Calculated properties

When the (11-20) facet of MoPd3 (R-3m) (4.1 Å film) is calculated with HSE, the WF is 4.51 eV.
When Cd2SnS2Se (P3m1) is calculated with HSE, the calculated band-gap energy is 0.41 eV.